{"compound": "tetragonal ScMg2Rh4In", "space_group": "P4/mmm, #123", "method": "r2SCAN meta-GGA", "absorption cross section per unit volume of a small sphere in water from 400 to 700 nm [μm²/μm³]": 19, "absorption cross section per unit volume of a small sphere in water from 700 to 1350 nm [μm²/μm³]": 6.2}
{"compound": "Sr2Au2Bi", "space_group": "Immm", "method": "r2SCAN+rVV10", "L* value": 79, "CIELAB a*": -5, "CIE b*": 2, "C* (CIELAB color)": 6}